hexagonal Ti5Si3 (P6_3/mcm), partner: Cu(111), face: (1 0 0) by r2SCAN meta-GGA => work of adhesion to Cu(111) by r2SCAN 3.12 J/m², wetting ratio with Cu(111) by r2SCAN 1.00
hexagonal PrRh4Ga (P6/mmm) by DFT (PBEsol) => density 10.20 g/cm³, energy above competing phases 36 meV/atom, states at Fermi level 0.72 per eV per atom
tetragonal Mg2Ti2Cu2O (I4/mmm) by r2SCAN meta-GGA (remark: the magnetic order is undecided) => largest atomic moment 0.22 μB, magnetisation 0.11 T, size of the spin polarisation at Fermi level 12 %, lead of parallel spins over the best other order 4 meV per magnetic atom
La5P4Br (I4/m) by r2SCAN+rVV10 => shear modulus 43 GPa, Young's modulus 109 GPa
AgYTe2(101) [P-42_1m] on top of CaZn2As2(0001) [P-3m1] by r2SCAN+rVV10 with HSE06 band edges => valence offset (film less substrate) -0.459 eV, conduction offset (film less substrate) -0.236 eV
hexagonal ZrTa2B6 (P6/mmm) by r2SCAN meta-GGA => shear modulus 230 GPa, Young's modulus 546 GPa
P42/mnm MgSb2O6(100) on P42/m PdS(001) by r2SCAN+rVV10 with HSE06 band edges => valence offset (film less substrate) -2.46 eV, conduction offset (film less substrate) -0.0650 eV
In0.25Ga0.75As0.75Sb0.25/GaAs0.25Sb0.75 on InP(001) by HSE06 + spin-orbit coupling => electron barrier from the first layer into the second 0.445 eV, hole barrier from the first layer into the second -0.345 eV, calculated first layer's gap 0.534 eV, calculated second layer's gap 0.634 eV
lanthanum aluminate (100) [Pm-3m]/bismuth vanadate (010) [C2/c] by r2SCAN+rVV10 => work of separation 1.66 J/m², shortest distance across 2.10 Å, interface dipole -1.42 eV
yttrium fluoride (010) with a cerium(001) overlayer by r2SCAN+rVV10 (remark: this method failed a lab check: a work of adhesion's change between two substrates) => work of separation 0.600 J/m², work of adhesion (at most twice the metal's surface energy) 0.602 J/m², contact angle 126 degrees
platinum manganese (001) [P4/mmm] contact to barium zirconate (100) [Pm-3m] by r2SCAN+rVV10 with HSE06 band edges (remark: this method failed a lab check: a barrier's change between two metals on one substrate) => electron barrier 0.626 eV, hole barrier 4.05 eV
triclinic YBiHf2O8 (P1) by r2SCAN meta-GGA => bulk modulus 172 GPa